compound  symmetry  system  theory  remark  result  experiment
Rb2Pb2AsBi  P3m1, no. 156  -  TM  -  onset of strong absorption (10 per μm) 1.026 eV; reflectance at 589 nm 40.68 %; refractive index at 589 nm 3.625; extinction coefficient at 589 nm 1.747; refractive index at 193 nm 0.845; extinction coefficient at 193 nm 1.464  -
Mg2ZnAs2  P3m1, no. 156  -  DFT-LDA  -  onset of strong absorption (10 per μm) 1.667 eV; reflectance at 589 nm 44.14 %; refractive index at 589 nm 4.622; extinction coefficient at 589 nm 1.221; refractive index at 193 nm 0.891; extinction coefficient at 193 nm 2.415  -
SbNbO4  Cmc2_1, no. 36  -  M06  -  onset of strong absorption (10 per μm) 4.704 eV; reflectance at 589 nm 14.54 %; refractive index at 589 nm 2.232; extinction coefficient at 589 nm 0.000; refractive index at 193 nm 2.864; extinction coefficient at 193 nm 1.502  SbNbO4 (stibiocolumbite, Pna21): refractive index 2.4588 (at 589 nm, greatest principal value, natural mineral, may contain Ta)
Pb3SnS2Te2  Cm  -  r2SCAN meta-GGA  -  onset of strong absorption (10 per μm) 1.375 eV; reflectance at 589 nm 52.79 %; refractive index at 589 nm 5.567; extinction coefficient at 589 nm 2.009; refractive index at 193 nm 1.006; extinction coefficient at 193 nm 1.718  -
Rb6TeSe5  P31m, no. 157  -  N12-SX  -  onset of strong absorption (10 per μm) 4.063 eV; reflectance at 589 nm 10.57 %; refractive index at 589 nm 1.963; extinction coefficient at 589 nm 0.002; refractive index at 193 nm 2.326; extinction coefficient at 193 nm 0.896  -
CaSb2O4  C2/m, no. 12  -  DFT (PBEsol)  -  onset of strong absorption (10 per μm) 3.336 eV; reflectance at 589 nm 18.73 %; refractive index at 589 nm 2.526; extinction coefficient at 589 nm 0.000; refractive index at 193 nm 1.998; extinction coefficient at 193 nm 1.428  -
NaLiSc2S4  P3m1  1 + 1 superlattice  HSE06 hybrid DFT  -  onset of strong absorption (10 per μm) 3.626 eV; reflectance at 589 nm 18.73 %; refractive index at 589 nm 2.526; extinction coefficient at 589 nm 0.000; refractive index at 193 nm 2.212; extinction coefficient at 193 nm 1.758  -
Ga2Se2Te  I41md  -  r2SCAN meta-GGA  -  onset of strong absorption (10 per μm) 2.813 eV; reflectance at 589 nm 24.61 %; refractive index at 589 nm 2.969; extinction coefficient at 589 nm 0.004; refractive index at 193 nm 1.927; extinction coefficient at 193 nm 1.914  -
K6OSe2  P-3m1, no. 164  -  r2SCAN meta-GGA  -  onset of strong absorption (10 per μm) 3.236 eV; reflectance at 589 nm 12.37 %; refractive index at 589 nm 2.085; extinction coefficient at 589 nm 0.011; refractive index at 193 nm 1.374; extinction coefficient at 193 nm 1.520  -
Ba2CPNI2  Cm, no. 8  -  TASK  -  onset of strong absorption (10 per μm) 3.887 eV; reflectance at 589 nm 10.42 %; refractive index at 589 nm 1.954; extinction coefficient at 589 nm 0.000; refractive index at 193 nm 1.908; extinction coefficient at 193 nm 0.506  -
ScGaInAlN4  Pm  1 + 1 superlattice  LAK  doubtful: the cells may differ in a second way, such as a distortion that only some of them made, so their differences needn't come from the stated change  onset of strong absorption (10 per μm) 3.841 eV  -
B2AsP  P-4m2, no. 115  m/n superlattice, m = 3, n = 3  DFT (PBEsol)  -  onset of strong absorption (10 per μm) 3.368 eV; reflectance at 589 nm 29.67 %; refractive index at 589 nm 3.393; extinction coefficient at 589 nm 0.006; refractive index at 193 nm 2.336; extinction coefficient at 193 nm 3.563  -
Cd3S2Se  Cc, no. 9  -  DFT (PBEsol)  -  onset of strong absorption (10 per μm) 2.523 eV; reflectance at 589 nm 22.58 %; refractive index at 589 nm 2.771; extinction coefficient at 589 nm 0.312; refractive index at 193 nm 1.990; extinction coefficient at 193 nm 1.599  -
Cu2GeSSe2  Cmc2_1, no. 36  -  PBEsol+D3(BJ)  -  onset of strong absorption (10 per μm) 0.959 eV; reflectance at 589 nm 35.51 %; refractive index at 589 nm 3.166; extinction coefficient at 589 nm 1.510; refractive index at 193 nm 2.256; extinction coefficient at 193 nm 1.825  -
Pb2H2O2ClBr  P3m1, no. 156  -  r2SCAN meta-GGA  -  onset of strong absorption (10 per μm) 3.980 eV; reflectance at 589 nm 14.48 %; refractive index at 589 nm 2.229; extinction coefficient at 589 nm 0.000; refractive index at 193 nm 1.887; extinction coefficient at 193 nm 1.566  -
Be8CoIrAl2  P-4m2  2 + 2 superlattice  HSE06 hybrid DFT  -  onset of strong absorption (10 per μm) 1.434 eV; reflectance at 589 nm 44.79 %; refractive index at 589 nm 4.577; extinction coefficient at 589 nm 1.434; refractive index at 193 nm 2.344; extinction coefficient at 193 nm 2.504  -
HfGeO4  I4_1/a, no. 88  -  HSE06 hybrid DFT  -  onset of strong absorption (10 per μm) 6.583 eV; reflectance at 589 nm 10.96 %; refractive index at 589 nm 1.990; extinction coefficient at 589 nm 0.000; refractive index at 193 nm 2.534; extinction coefficient at 193 nm 0.039  -
ordered InSe0.5S0.5  P2/m, no. 10  m/n superlattice, m = 1, n = 1  r2SCANh  -  onset of strong absorption (10 per μm) 2.527 eV; reflectance at 589 nm 28.88 %; refractive index at 589 nm 3.324; extinction coefficient at 589 nm 0.001; refractive index at 193 nm 1.785; extinction coefficient at 193 nm 2.014  -
Al2SSe2  I41md  -  r2SCAN meta-GGA  -  onset of strong absorption (10 per μm) 4.527 eV; reflectance at 589 nm 15.26 %; refractive index at 589 nm 2.282; extinction coefficient at 589 nm 0.000; refractive index at 193 nm 2.673; extinction coefficient at 193 nm 1.856  -
ordered Rb0.5K0.5O  C2/m, no. 12  m/n superlattice, m = 2, n = 2  r2SCAN meta-GGA  -  onset of strong absorption (10 per μm) 3.642 eV; reflectance at 589 nm 6.523 %; refractive index at 589 nm 1.686; extinction coefficient at 589 nm 0.000; refractive index at 193 nm 1.854; extinction coefficient at 193 nm 0.225  -
Sc2InAlN4  Pm, no. 6  -  DFT (PBEsol)  -  onset of strong absorption (10 per μm) 3.363 eV; reflectance at 589 nm 23.44 %; refractive index at 589 nm 2.877; extinction coefficient at 589 nm 0.011; refractive index at 193 nm 2.107; extinction coefficient at 193 nm 2.070  -
Al2SbAs  Cmmm  3 + 3 superlattice  DFT (PBEsol)  -  onset of strong absorption (10 per μm) 2.232 eV; reflectance at 589 nm 38.36 %; refractive index at 589 nm 4.227; extinction coefficient at 589 nm 0.329; refractive index at 193 nm 0.869; extinction coefficient at 193 nm 2.350  -
BaCaMg4Sb4  Cmmm, no. 65  m/n superlattice, m = 1, n = 1  DFT (PBEsol)  -  onset of strong absorption (10 per μm) 1.399 eV; reflectance at 589 nm 49.08 %; refractive index at 589 nm 4.678; extinction coefficient at 589 nm 2.124; refractive index at 193 nm 0.627; extinction coefficient at 193 nm 2.022  -
AgScS2  I-42d  -  HSE06 hybrid DFT  -  onset of strong absorption (10 per μm) 3.683 eV; reflectance at 589 nm 16.95 %; refractive index at 589 nm 2.400; extinction coefficient at 589 nm 0.000; refractive index at 193 nm 1.739; extinction coefficient at 193 nm 1.384  -
Mg3ZnSe2S2  Pm, no. 6  m/n superlattice, m = 2, n = 2  HSE06 hybrid DFT  -  onset of strong absorption (10 per μm) 4.680 eV; reflectance at 589 nm 13.41 %; refractive index at 589 nm 2.156; extinction coefficient at 589 nm 0.000; refractive index at 193 nm 2.900; extinction coefficient at 193 nm 1.300  -
ZrGeO4  I41/a  -  r2SCAN meta-GGA  -  onset of strong absorption (10 per μm) 4.901 eV; reflectance at 589 nm 13.36 %; refractive index at 589 nm 2.152; extinction coefficient at 589 nm 0.000; refractive index at 193 nm 2.763; extinction coefficient at 193 nm 0.715  -
TiGeO4  I41/a  -  r2SCAN meta-GGA  -  onset of strong absorption (10 per μm) 3.177 eV; reflectance at 589 nm 19.53 %; refractive index at 589 nm 2.583; extinction coefficient at 589 nm 0.000; refractive index at 193 nm 2.261; extinction coefficient at 193 nm 1.541  -
Zn2C  Fm-3m, no. 225  -  mBJ  -  onset of strong absorption (10 per μm) 2.058 eV; reflectance at 589 nm 32.70 %; refractive index at 589 nm 3.597; extinction coefficient at 589 nm 0.495; refractive index at 193 nm 2.295; extinction coefficient at 193 nm 2.656  -
CaZnP  C2/m, no. 12  -  DFT (PBEsol)  -  onset of strong absorption (10 per μm) 1.735 eV; reflectance at 589 nm 45.10 %; refractive index at 589 nm 4.764; extinction coefficient at 589 nm 1.220; refractive index at 193 nm 1.177; extinction coefficient at 193 nm 1.853  -
rutile TiO2  -  -  TASK  -  onset of strong absorption (10 per μm) 3.504 eV; reflectance at 589 nm 20.25 %; refractive index at 589 nm 2.636; extinction coefficient at 589 nm 0.000; refractive index at 193 nm 1.729; extinction coefficient at 193 nm 0.858  refractive index 2.7 (rutile, in air)
tausonite (SrTiO3)  -  -  r2SCAN meta-GGA  -  onset of strong absorption (10 per μm) 3.065 eV; refractive index at 589 nm 2.543; extinction coefficient at 589 nm 0.000; refractive index at 193 nm 1.637  refractive index 2.41 (cubic, mean index)
3R-CuAlO2  -  -  HSE06 hybrid DFT  -  onset of strong absorption (10 per μm) 4.004 eV; reflectance at 589 nm 14.04 %; refractive index at 589 nm 2.198; extinction coefficient at 589 nm 0.000; refractive index at 193 nm 1.117; extinction coefficient at 193 nm 0.644  -